Calculated properties

Within ωB97M-V/SMD//B3LYP-D4, TS2 for NH3-assisted Si–N hydrolysis of Si(NHSiH3)(OH)2-NHSiH3 (Si3N4 cluster model) in water (3 further explicit waters, etchant at 1 mol/L, associative path; at this point: H transfer) is found to have a Si-N Wiberg bond order (bond to the leaving group) of 0.51, an intrinsic atomic orbital charge on the central Si of 1.78 e and an intrinsic atomic orbital charge on the leaving N of -1.07 e. Within ωB97M-V/SMD//B3LYP-D4, TS1 for H3PO4 cleavage of the Si-N bond in Si(NH2)F2-NHSiH3, a Si3N4 cluster model, in the presence of H3O⁺ in water (3 further explicit waters, etchant at 1 mol/L, its parts already together, associative path; at this point: Si-O forms) (remark: the vibrations don't confirm a saddle) is found to have a Si-N Wiberg bond order (bond to the leaving group) of 0.90, an intrinsic atomic orbital charge on the central Si of 2.02 e and an intrinsic atomic orbital charge on the leaving N of -1.21 e. the second transition state for Si–N bond cleavage in SiF3-N(CH3)SiH3 (SiCN cluster model) by HF in aqueous solution (3 further explicit waters, etchant at 1 mol/L, associative path; at this point: H transfer) was studied in ωB97M-V/SMD//B3LYP-D4, where its Si-N Wiberg bond order (bond to the leaving group) equals 0.63, its intrinsic atomic orbital charge on the central Si equals 2.02 e and its intrinsic atomic orbital charge on the leaving N equals -0.94 e. the first transition state in the aqueous cleavage of the Si-N bond of Si(OPO(OH)2)(OH)2-NHSiH3 (a cluster model of nitride in phosphoric acid) by HO2⁻ (keeping its O-O bond) (3 further explicit waters, etchant at 1 mol/L, associative path; at this point: Si-O forms and 2 H transfers) was studied in ωB97M-V/SMD//B3LYP-D4, where its Si-N Wiberg bond order (bond to the leaving group) equals 0.47, its intrinsic atomic orbital charge on the central Si equals 1.84 e, its intrinsic atomic orbital charge on the leaving N equals -0.95 e and its Si-O Wiberg bond order (forming bond) equals 0.40. Within ωB97M-V/SMD//B3LYP-D4, TS2 of acidic (H3O⁺) aqueous hydrolysis of the Si–N bond, SiF3–N(SiH3)2 Si3N4 model cluster (4 further explicit waters, etchant at 1 mol/L, associative path; at this point: 2 H transfers) is found to have a Si-N Wiberg bond order (bond to the leaving group) of 0.62, an intrinsic atomic orbital charge on the central Si of 1.99 e and an intrinsic atomic orbital charge on the leaving N of -1.23 e. the fifth intermediate in the aqueous cleavage of the Si-N bond of Si(NH2)3-NHSi(OH)3 (a cluster model of silicon nitride) by HF with H3O⁺ (3 further explicit waters, etchant at 1 mol/L, its parts already together, associative path; at this point: adduct) was studied in ωB97M-V/SMD//B3LYP-D4, where its Si-N Wiberg bond order (bond to the leaving group) equals 0.50. Within ωB97M-V/SMD//B3LYP-D4, the third transition state for Si–N bond cleavage in SiF3-NHCH3 (SiCN cluster model) by HF in water (3 further explicit waters, etchant at 1 mol/L, associative path; at this point: Si-O forms) is found to have a Si-N Wiberg bond order (bond to the leaving group) of 0.48, an intrinsic atomic orbital charge on the central Si of 2.05 e, an intrinsic atomic orbital charge on the leaving N of -0.64 e and a Si-O Wiberg bond order (forming bond) of 0.05. the third saddle point along the neutral hydrolysis path of the Si-N bond of SiF3-N(CH3)2 (cluster model for SiCN) in water (3 further explicit waters, in pure water, associative path; at this point: 2 H transfers) was studied in ωB97M-V/SMD//B3LYP-D4, where its Si-N Wiberg bond order (bond to the leaving group) equals 0.65, its intrinsic atomic orbital charge on the central Si equals 1.96 e and its intrinsic atomic orbital charge on the leaving N equals -0.68 e.